Calculated properties

PW91 gives trigonal CoFeNi9Pt (space group P3m1) (remark: doubtful: it includes the strain energy of another functional's geometry) an energy of mixing from Fe2PtNi9 and Co2PtNi9 in the P-3m1 structure of -0.270 meV/atom.